DFT results

We ran DFT-PBE on the cubic nickel oxide(001) surface (8.4 Å thick layer) (remark: not the ground state) and found that its density of states within about 0.2 eV of the Fermi energy is 0.549 states/eV per atom, its spin polarization around the Fermi energy is -2.09 % and its highest spin moment of any atom is 1.479 μ_B.
We ran DFT-PBE on the GaMgN(100) surface (space group P4/nmm, no. 129) (7.9 Å thick layer) and found that its density of states within about 0.2 eV of the Fermi energy is 0.185 states/eV per atom.
When a (0001) slab of silver (Ag) (space group R$\bar{3}$m, no. 166) (14.2 Å thick layer) is calculated with DFT-PBE, the density of states within about 0.2 eV of the Fermi energy is 0.289 states/eV per atom.
We ran DFT (LDA) on a 2D form of Ge$_{2}$P$_{2}$Te (space group P$\bar{3}$m1, no. 164) (layer count 1) and found that its density of states within about 0.2 eV of the Fermi energy is 0.354 states/eV per atom.
We ran PBE+D3 on In$_{2}$MgSb (space group Cm, no. 8) and found that its density of states within about 0.2 eV of the Fermi energy is 0.319 states/eV per atom and its average band velocity magnitude at E$_{F}$ is 8.117 10⁵ m/s.
When the IrLaSi$_{3}$(100) surface (space group I4mm, no. 107) (6.4 Å thick layer) is calculated with DFT-r2SCAN, the density of states within about 0.2 eV of the Fermi energy is 0.337 states/eV per atom.
We ran DFT-PBEsol on the (010) surface of HfTaNbC3 (space group Imm2) (9.0 Å film) and found that its density of states within about 0.2 eV of the Fermi energy is 0.236 states/eV per atom.
We ran PBE+D3(BJ) on a 2D form of InSbTe$_{3}$ (space group C2/m, no. 12) (2-layer stack) (remark: doubtful) and found that its density of states within about 0.2 eV of the Fermi energy is 0.127 states/eV per atom.
When a sheet of Ta4SeS (space group P4mm) (1 layer) is calculated with PBE+D3(BJ), the density of states within about 0.2 eV of the Fermi energy is 0.631 states/eV per atom.
When the (111) surface of IrSn2 (space group Fm-3m) (3.7 Å film) is calculated with DFT-r2SCAN, the density of states within about 0.2 eV of the Fermi energy is 0.372 states/eV per atom.
We ran DFT-PBE on B2 nickel monoaluminide (space group Pm$\bar{3}$m, no. 221) and found that its density of states within about 0.2 eV of the Fermi energy is 0.402 states/eV per atom and its average band velocity magnitude at E$_{F}$ is 7.473 10⁵ m/s.
We ran optB88-vdW on the Sn$_{6}$CuAu$_{5}$(10$\bar{1}$0) surface (space group P$\bar{3}$m1, no. 164) (7.6 Å thick layer) (remark: doubtful) and found that its density of states within about 0.2 eV of the Fermi energy is 0.591 states/eV per atom.